{"formula": "CuIn3P2Te2", "sg": "P-4m2", "xc": "r²SCAN+rVV10 shifted to the HSE06 gap", "RI (long-wavelength limit)": 3.17, "electronic part of the relative permittivity (εel)": 10.0, "589 nm refractive index": 3.55, "Δn (long-wavelength limit)": 0.102, "birefringence value (Δn) at λ = 589 nm": 0.280, "photon energy at which the direct absorption coefficient reaches 1 μm⁻¹ [eV]": 0.85}
{"formula": "Mg2Pd5Cu intermetallic", "sg": "Pbam", "xc": "DFT-r2SCAN", "Re εr at 633 nm wavelength": -6.1, "imaginary part of the relative permittivity at 633 nm": 17}
{"formula": "Au3GaSn intermetallic", "sg": "P2_1/m", "xc": "DFT-r2SCAN", "Au 5d PDOS at EF (states/eV/Au atom)": 0.10, "Ga 4s PDOS at EF (states/eV/Ga atom)": 0.13, "Ga 4p PDOS at EF (states/eV/Ga atom)": 0.36, "Sn 5s PDOS at EF (states/eV/Sn atom)": 0.097, "Sn 5p PDOS at EF (states/eV/Sn atom)": 0.47}
{"formula": "YPtAl2 intermetallic", "sg": "Pnma", "xc": "DFT-r2SCAN", "DOS at the Fermi level (SOC included) [per eV per atom]": 0.27, "atomisation energy per atom including spin-orbit effects [eV/atom]": 5.15}
{"formula": "TiNbPt2 intermetallic", "sg": "Cmmm", "xc": "DFT-r2SCAN", "ωp [eV]": 5.22, "vF,rms [×10⁵ m/s]": 5.26, "ρ0 × λ [×10⁻¹⁶ Ω m²]": 10.4, "min. plasma freq. [eV]": 4.40, "ωp,max [eV]": 5.64, "product of resistivity and electron mean free path along the most favourable axis [×10⁻¹⁶ Ω m²]": 8.84}
{"formula": "chromium aluminum germanide (CrAlGe)", "sg": "P3_212", "xc": "DFT-r2SCAN", "largest local spin moment inside an integration sphere [μB]": 2.75}
{"formula": "thallium vanadium tungsten oxide (TlVW2O8)", "sg": "P-3m1", "xc": "DFT-HSE06", "maximum magnitude of the atomic-sphere moment μ(V) [μB]": 1.52}
{"formula": "Ti3RuIr2 intermetallic", "sg": "P4/mmm", "xc": "DFT-r2SCAN", "average QTAIM atomic volume of Ti [Å3]": 9.0, "average QTAIM atomic volume of Ru [Å3]": 19.0, "average QTAIM atomic volume of Ir [Å3]": 21.3}
{"formula": "K3Sc(PO4)2", "sg": "P-3", "xc": "r²SCAN + SOC", "hole-band spin splitting [meV]": 0.00, "valence-band spin-splitting coefficient α [eV Å]": 0.00, "spin splitting of the conduction band [meV]": 0.00, "CB spin-splitting coefficient α [eV Å]": 0.00}
{"formula": "Na3BaSr2As2P", "sg": "Amm2", "xc": "r²SCAN+rVV10", "energy spacing of the two uppermost valence bands [eV]": 0.18}
{"formula": "NaLiTlSb", "sg": "F-43m", "xc": "DFT-r2SCAN", "hull distance [meV atom⁻¹]": 41, "crystal binding energy relative to isolated atoms [eV/atom]": 2.25, "D_calc [g/cm³]": 6.06, "formation energy with SOC [eV/atom]": -0.419}
{"formula": "ScNbCr4 intermetallic", "sg": "F-43m", "xc": "DFT-r2SCAN", "lightness in the CIE L*a*b* color space": 82, "CIELAB a*": -1, "b* value": 2, "C*": 3}